DFT results

compound & symmetry & system & theory & remark & E_form [eV] \\
\hline
BiGaZn & F-43m & neutral interstitial nitrogen, 24-atom supercell, elemental reference states & optB88-vdW & doubtful: it includes the strain energy of another functional's geometry & 1.07 \\
AuSr₂Zn₃ & Fmmm & neutral vacancy on the zinc sublattice (site 1 of 2), 36-atom supercell, elemental reference states & MACE-MPA-0 (machine-learned potential) & - & 0.64 \\
Mo₂S₈TaV & Pmm2 & neutral vacancy on the molybdenum sublattice (site 2 of 2), 24-atom supercell, elemental reference states & GGA-PBEsol & doubtful: it includes the strain energy of another functional's geometry & 5.22 \\
MnBi2Te4 & P-1 & neutral Bi vacancy (7-fold site), 28-atom cell, from the pure elements & optPBE-vdW & not the ground state; doubtful: it includes the strain energy of another functional's geometry & 1.00 \\